{"formula": "VN(100) on top of SrTiO3(100)", "xc": "r2SCAN+rVV10", "remark": "this method failed a lab check: work of separation", "interfacial work of separation [J m-2]": 2.12}
{"formula": "monoclinic HfZrO4(10-2) [ferroelectric hafnia (210)]/NaAlF4(010) heterojunction", "xc": "r2SCAN+rVV10 with HSE06 band edges", "VBM of HfZrO4 relative to NaAlF4 [eV]": 2.98, "CBM of HfZrO4 relative to NaAlF4 [eV]": -0.591}
{"formula": "CdHg4O16PbSn3Zn3 (010)", "sg": "P2", "xc": "r2SCAN", "specific surface energy [J m-2]": 0.90}
{"formula": "CaF2(110) on top of BaSrTi2O6(100) [perovskite (110)]", "xc": "r2SCAN+rVV10", "interfacial work of separation [J m-2]": 1.16, "minimum atom–atom distance between film and substrate [Å]": 2.09, "interfacial dipole shift [eV]": -1.87}
{"formula": "Pmmn Cu3Sn(001) on Pm-3m BaZrO3(100)", "xc": "r2SCAN+rVV10", "remark": "this method failed a lab check: work of separation", "interfacial work of separation [J m-2]": 1.00}
{"formula": "TaN-terminated TaN(11−21) (ε-TaN structure)–Ag(111) interface", "xc": "r2SCAN+rVV10", "interfacial work of separation [J m-2]": 1.99, "interfacial work of adhesion (bounded above by 2γ of the metal) [J m-2]": 1.99, "contact angle [degrees]": 52.8, "equilibrium interface separation deq [Å]": 2.38}
{"formula": "BaMoO3(100) on top of Pt(100)", "xc": "r2SCAN+rVV10", "interfacial work of separation [J m-2]": 2.83, "minimum atom–atom distance between film and substrate [Å]": 2.29, "contact potential difference [eV]": -2.75}
{"formula": "P63mc AlN(10-10) on Cmc21 Si2N2O(110), fit 2", "xc": "r2SCAN+rVV10 with HSE06 band edges", "VBM of AlN relative to Si2N2O [eV]": -0.348, "CBM of AlN relative to Si2N2O [eV]": -1.35}